DFT results

Q: What does r2SCAN meta-GGA give for OsV6Si (space group Pm-3)?
A: The net spin moment is 0.00 μ_B/atom.

Q: What does r2SCAN meta-GGA give for Ru3O8 (space group Pmna) (remark: the magnetic order is undecided)?
A: The net spin moment is 0.00 μ_B/atom.

Q: What does HSEsol give for InCsI4 (space group P21/c)?
A: The net spin moment is 0.00 μ_B/atom.

Task: estimate the r2SCAN+rVV10 result for GeSi2N4 (space group P21/m).
Answer: net spin moment 0.00 μ_B/atom

Q: What does r2SCAN+rVV10 give for Nb3MnP4 (space group Pmm2) (remark: the magnetic order is undecided)?
A: The net spin moment is 0.25 μ_B/atom.

Task: estimate the r2SCAN+U result for V2RuO5 (space group Cc).
Answer: net spin moment 0.25 μ_B/atom

Q: What does r2SCAN+rVV10 give for Bi2Ni2S5 (space group P-1)?
A: The net spin moment is 0.00 μ_B/atom.

Task: estimate the r2SCAN meta-GGA result for Th3Se2S (space group Immm).
Answer: net spin moment 0.00 μ_B/atom

Q: What does r2SCAN+rVV10 give for Bi4Pd3Rh2 (space group I4/mmm)?
A: The net spin moment is 0.00 μ_B/atom.

Q: What does r2SCAN meta-GGA give for Zn5La4P (space group Cmcm) (remark: the magnetic order is undecided)?
A: The net spin moment is 0.20 μ_B/atom.

Task: estimate the r2SCAN meta-GGA result for ZnAgBaO3 (space group Cmcm).
Answer: net spin moment 0.00 μ_B/atom

Task: estimate the r2SCAN meta-GGA result for Mo2YN3 (space group Immm).
Answer: net spin moment 0.00 μ_B/atom

Task: estimate the r2SCAN meta-GGA result for Bi4InCuBa4 (space group P21).
Answer: net spin moment 0.00 μ_B/atom

Q: What does r2SCAN meta-GGA give for Ti2GeSi (space group Amm2)?
A: The net spin moment is 0.00 μ_B/atom.

Q: What does r2SCAN meta-GGA give for CsSc3In3NO2F20 (space group P-1)?
A: The net spin moment is 0.00 μ_B/atom.

Task: estimate the r2SCAN+U result for NiYCaF7 (space group Pmn21).
Answer: net spin moment 0.00 μ_B/atom